Computed values

Formula & Method & Remark & log10 k$_{des}$ (s⁻¹) at 200 °C & log10 k$_{des}$ (s⁻¹) at 300 °C & log10 k$_{des}$ (s⁻¹) at 400 °C \\
\hline
CH$_3$CHO on Al/Ru-terminated RuAl(110) & detailed balance with unit sticking on r2SCAN+rVV10//rev-vdW-DF2 & the same calculation in rev-vdW-DF2 missed its lab check on binding energies; the slab's lower magnetic state isn't used & -1.4 & 2.0 & 4.3 \\